Mg₄GeS₅ (space group I4, #79)
functional: PBEsol
volumetric mass density: 3.069 g/cc
mean nearest-neighbor separation: 2.582 Å
lattice parameter a: 8.258 Å
length of lattice vector c: 5.239 Å
average nearest-neighbor distance at the 6-coordinate Mg site: 2.607 Å

ordered Cd₀.₆Zn₀.₂Hg₀.₂Se₀.₆Te₀.₄ (space group Cm, #8)
functional: r2SCAN
volumetric mass density: 6.076 g/cc
mean nearest-neighbor separation: 2.622 Å
lattice parameter a: 22.93 Å
lattice parameter b: 4.382 Å
length of lattice vector c: 6.186 Å
conventional-cell β: 105.6 °

diindium selenide (In₂Se) (space group Cmcm, #63)
functional: r2SCAN
volumetric mass density: 6.372 g/cc
mean nearest-neighbor separation: 2.885 Å
lattice parameter a: 4.116 Å
lattice parameter b: 12.82 Å
length of lattice vector c: 6.095 Å
average nearest-neighbor distance at the 6-coordinate Se site: 2.945 Å
experiment: In2Se (phase not stated): density = 6.17 g/cm³

InB4As2P3 (space group R3m)
functional: r2SCAN
volumetric mass density: 4.453 g/cc
mean nearest-neighbor separation: 2.040 Å
lattice parameter a: 3.252 Å
length of lattice vector c: 48.97 Å
average nearest-neighbor distance at the 4-coordinate B site: 2.003 Å

SnLiCsBr₆ (space group P312, #149)
functional: HSE06
volumetric mass density: 3.511 g/cc
mean nearest-neighbor separation: 2.752 Å
lattice parameter a: 7.008 Å
length of lattice vector c: 8.207 Å
average nearest-neighbor distance around Br (CN = 2): 2.689 Å

ordered NaCl₀.₅Br₀.₅ (space group R3̄m, #166)
functional: HSE06
volumetric mass density: 2.712 g/cc
mean nearest-neighbor separation: 2.888 Å
lattice parameter a: 4.119 Å
length of lattice vector c: 20.17 Å
average nearest-neighbor distance at the 6-coordinate Na site: 2.913 Å

Sr₄O₃F₂ (space group C2/m, #12)
functional: r2SCAN
volumetric mass density: 4.253 g/cc
mean nearest-neighbor separation: 2.482 Å
lattice parameter a: 12.26 Å
lattice parameter b: 3.626 Å
length of lattice vector c: 9.267 Å
conventional-cell β: 124.1 °

ordered AlW₀.₅Mo₀.₅ (space group P4mm, #99)
functional: r2SCAN
volumetric mass density: 9.064 g/cc
mean nearest-neighbor separation: 2.689 Å
lattice parameter a: 3.231 Å
length of lattice vector c: 5.856 Å
average nearest-neighbor distance at the 14-coordinate Al site: 2.900 Å

CaHfNb2B8 (space group Immm)
functional: r2SCAN
volumetric mass density: 6.869 g/cc
mean nearest-neighbor separation: 2.029 Å
lattice parameter a: 3.108 Å
lattice parameter b: 5.408 Å
length of lattice vector c: 14.12 Å
average nearest-neighbor distance at the 18-coordinate Hf site: 2.754 Å

AuTa (space group P4/mmm, #123)
functional: r2SCAN
volumetric mass density: 18.13 g/cc
mean nearest-neighbor separation: 2.885 Å
lattice parameter a: 2.885 Å
length of lattice vector c: 4.158 Å
average nearest-neighbor distance at the 12-coordinate Au site: 2.903 Å

TlAuBa₂O₄ (space group P4/mmm, #123)
functional: r2SCAN
volumetric mass density: 7.792 g/cc
mean nearest-neighbor separation: 2.269 Å
lattice parameter a: 4.242 Å
length of lattice vector c: 8.765 Å
average nearest-neighbor distance at the 6-coordinate Tl site: 2.207 Å

SnGaCu (space group P4/nmm, #129)
functional: r2SCAN
volumetric mass density: 7.334 g/cc
mean nearest-neighbor separation: 2.616 Å
lattice parameter a: 4.352 Å
length of lattice vector c: 6.024 Å
average nearest-neighbor distance at the 4-coordinate Sn site: 2.754 Å